Simulation summary

| Crystal | Space group | Method | Mixing enthalpy with respect to Fmmm MnFe3Ni8 and Fmmm CoFe3Ni8 [meV atom⁻¹] | Poisson's ratio from the Hill-averaged bulk and shear moduli | Polycrystalline longitudinal sound velocity [km/s] | Transverse wave speed cT in a polycrystalline solid [km/s] | θD from the mean sound velocity [K] |
|---|---|---|---|---|---|---|---|
| MnCoFe6Ni16 | #65 | DFT (PBEsol) | -0.107 | 0.289 | 6.308 | 3.436 | 518.2 |